Formula, Symmetry, Case, Functional, Remark, Result, experimental value
CaRe₂O₈, P3̄m1, -, r²SCAN+D3(BJ), doubtful, unit-cell parameter c 5.004 Å, -
BaRh₂GaAs, I4mm, -1% (100) biaxial strain, r2SCAN, -, unit-cell parameter c 11.98 Å; theoretical density 7.685 g/cm^3; average nearest-neighbour interatomic distance 2.621 Å; shortest center-to-vertex distance in the Rh coordination polyhedron 2.412 Å; largest Rh–ligand distance in the first coordination shell 2.460 Å; ε_zz (z normal to the (100) plane) 0.701 %, -
CrMo₃Ru₂, R3̄m, -1.2% (112̄0) biaxial strain, r2SCAN, -, unit-cell parameter c 11.79 Å; theoretical density 10.41 g/cm^3; average nearest-neighbour interatomic distance 2.571 Å; shortest center-to-vertex distance in the Cr coordination polyhedron 2.435 Å; largest Cr–ligand distance in the first coordination shell 2.450 Å; ε_zz (z normal to the (112̄0) plane) 1.043 %, -
D022 TaPd₃, I4/mmm, under uniaxial strain of +1.2% in the [100] direction, r2SCAN, -, unit-cell parameter c 7.984 Å; theoretical density 13.64 g/cm^3; average nearest-neighbour interatomic distance 2.762 Å; shortest center-to-vertex distance in the Ta coordination polyhedron 2.762 Å; largest Ta–ligand distance in the first coordination shell 2.810 Å; ⟨ε_⊥⟩ -0.455 %, "unstrained TaPd3 (D022, I4/mmm): a = 3.88, c = 7.978 Å"
EuOCl, R3̄m, -, PBEsol, doubtful, unit-cell parameter c 28.71 Å, -
Sr₂AlNbO₆, I4/m, under uniaxial strain of -1.2% in the [110] direction, PBEsol, -, unit-cell parameter c 7.805 Å; theoretical density 5.583 g/cm^3; average nearest-neighbour interatomic distance 2.057 Å; shortest center-to-vertex distance in the Al coordination polyhedron 1.880 Å; largest Al–ligand distance in the first coordination shell 1.921 Å; ⟨ε_⊥⟩ 0.319 %, -
ReAgF6, R-3, -, PBEsol, -, unit-cell parameter c 15.22 Å; theoretical density 5.305 g/cm^3; average nearest-neighbour interatomic distance 1.961 Å, -
InGa3P4, P3m1, -2.4% biaxial strain in the (10-10) plane, r2SCAN, -, unit-cell parameter c 12.67 Å; theoretical density 4.455 g/cm^3; average nearest-neighbour interatomic distance 2.348 Å; shortest center-to-vertex distance in the Ga coordination polyhedron 2.317 Å; largest Ga–ligand distance in the first coordination shell 2.388 Å; ε_zz (z normal to the (101̄0) plane) 1.484 %, -